First-principles data

With HSE06, we obtain for Pb substituting for Ga in LaRhGa (space group P4/nmm) (1 in 8) a substitutional energy of 0.64 eV.
With PBEsol, we obtain for the (001) surface of FePdSb4 (space group P21/c) (6.4 Å film) an electronic density of states near the Fermi level (within about 0.2 eV) of 0.629 states/eV per atom, a degree of spin polarisation around EF of -16.62 % and a maximum local spin moment of 1.194 Bohr magnetons.
With PBEsol, we obtain for Zn2CdHgTe2Se2 (space group C2) an average electron effective mass of 0.04 m_0.
Calculations on a neutral indium-site vacancy (V_In) in ZrIn6 (space group Fm-3m) (28-atom cell) with r2SCAN+rVV10 yield an electronic density of states near the Fermi level (within about 0.4 eV) of 0.469 states/eV per atom.
Calculations on a neutral tellurium-site vacancy (V_Te) in Y4N2STe2 (space group C2/m) (27-atom cell) with HSE06 (remark: doubtful: the moment doesn't fit the electron count, so bands are partly filled on this k-mesh) yield a theoretical max. energy gap near EF of 1.029 eV, a theoretical occupied-unoccupied gap of 0.000 eV, a M_tot per cell of 1 Bohr magnetons and a maximum local spin moment of 0.044 Bohr magnetons.
With HSE06, we obtain for an iridium atom occupying a magnesium lattice site (Ir_Mg) (4-fold site) in Mg2SiO4 (space group Cmc2_1) (1 in 12) (remark: doubtful: it includes the strain energy of another functional's geometry) a substitutional energy of 6.97 eV.
Calculations on a neutral silicon-site vacancy (V_Si) (site 9 of 15) in ordered Sn0.0625Si0.9375 (space group P3m1) (64-atom cell, Si-rich) with LDA (remark: doubtful: it includes the strain energy of another functional's geometry) yield an energy of formation of 3.20 eV.
Calculations on Rb2AuCuTe2 (space group C2/m) with HSE06 yield a theoretical band gap of 2.27 eV.
With PET-OMat-S (machine-learned potential), we obtain for NbW8 (space group I4/mmm) a modulus of rigidity (Hill average) of 125.2 GPa, an E_Hill of 326.8 GPa, an elastic stiffness constant C11 of 470.7 GPa, an elastic stiffness constant C12 of 182.2 GPa, an elastic stiffness constant C13 of 182.8 GPa and an elastic stiffness constant C33 of 471.6 GPa.
Calculations on Te substituting for S (next to 2 S) in KTlS3 (space group Cc) (1 in 18) with DD-RSH-CAM yield a theoretical max. energy gap near EF of 1.766 eV and a theoretical occupied-unoccupied gap of 1.766 eV.
Calculations on CsKHf2Te4 (space group Pm) with BEEF-vdW yield a mean atomic volume of 33.8 Å^3/atom.
With PBEsol, we obtain for a neutral oxygen interstitial defect (O_i) in La2Ir4Sn3Sb (space group P-4m2) (30-atom cell, from the pure elements) an energy of formation of -2.20 eV.